Simulation summary

TaRuCoGa (110) surface in F-43m, 4.3-Å-thick slab by DFT (r2SCAN) => net magnetic moment μ 0.08 μB/atom
FeCo2Pt in I-4m2 by BEEF-vdW => net magnetic moment μ 1.62 μB/atom
CuTa2O6 in Imm2, (100) surface, 11.3 Å film by DFT (PBEsol) => net magnetic moment μ 0.11 μB/atom
Ga2V2O7 in C2/m, (010) surface, 8.5 Å film by DFT (r2SCAN) => net magnetic moment μ 0.18 μB/atom
CoCu in Pmma by DFT (PBEsol) => net magnetic moment μ 0.81 μB/atom
TiAu2Al (110) surface in P4/mmm, 4.3-Å-thick slab by DFT (PBEsol) => net magnetic moment μ 0.28 μB/atom
MnTe2S6 in C2/m, ultrathin sheet, 2-layer slab by BEEF-vdW => net magnetic moment μ 0.33 μB/atom
Sr2CeIrO6 in P21/c by DFT (PBEsol) => net magnetic moment μ 0.06 μB/atom
WCoPt2 (100) surface in I4/mmm, 5.7-Å-thick slab by DFT (PBEsol) => net magnetic moment μ 0.42 μB/atom
RhCoZnAl in F-43m, (110) surface, 4.1 Å film by PBEsol+SOC => net magnetic moment μ 0.32 μB/atom
Ba3IrO7 (100) surface in P4/mbm, 7.8-Å-thick slab by HISS => net magnetic moment μ 0.09 μB/atom
FePd6Zn5 in C2/m by DFT (r2SCAN) => net magnetic moment μ 0.30 μB/atom
RuCo2Ni2 (100) surface in C2/m, 10.8-Å-thick slab by optPBE-vdW => net magnetic moment μ 0.84 μB/atom
Mn2CoAl2B2 in Cmmm by hybrid DFT (HSE06) (remark: doubtful: the run may have ended in a false, metastable or unconverged electronic or spin state) => net magnetic moment μ 0.22 μB/atom
Mo4ReS9Te in Cm by DFT (LDA) => net magnetic moment μ 0.00 μB/atom
MnNi2Zn (110) surface in Fm-3m, 6.0-Å-thick slab by DFT (r2SCAN) => net magnetic moment μ 1.22 μB/atom
NpCu2Ge2 in I4/mmm by DFT (PBEsol) => net magnetic moment μ 0.78 μB/atom
Rb2NiCl5 in I4mm by PBEsol+SOC => net magnetic moment μ 0.12 μB/atom
Ti2Cu3 in I4/mmm by DFT (r2SCAN) => net magnetic moment μ 0.27 μB/atom
MoFe2Pt3 (110) surface in P4/mmm, 7.6-Å-thick slab by DFT (PBEsol) => net magnetic moment μ 1.09 μB/atom
NiPd7Cu2 in Amm2 by DFT (PBEsol) => net magnetic moment μ 0.22 μB/atom
perovskite calcium ruthenium trioxide (001) surface, 7.9-Å-thick slab by r2SCAN+rVV10 => net magnetic moment μ 0.40 μB/atom
Fe3PtNi2 (100) surface in Pmma, 3.6-Å-thick slab by BEEF-vdW => net magnetic moment μ 1.75 μB/atom
GdGa2 in P6/mmm by DFT (PBEsol) => net magnetic moment μ 2.38 μB/atom